Calculated properties

We ran DD-PBE0 on HSE06 geometries on a S atom occupying an O lattice site (SO) in monoclinic HfO₂ (charge +3, spin 1/2, on the O site with 3 Hf at a mean 2.08 Å, about C1 symmetry, nucleus: S with 2 O at 1.70 to 1.98 Å and 3 Hf at 2.49 to 2.84 Å, part of the defect and with the most spin) (remark: this charge is never the stable one; the isotropic part lacks core polarization) and found that its isotropic component of the sulfur-33 hyperfine interaction is 221 MHz and its dipolar part T of the ³³S hyperfine tensor (A∥ = A_iso + 2T) is 51.6 MHz.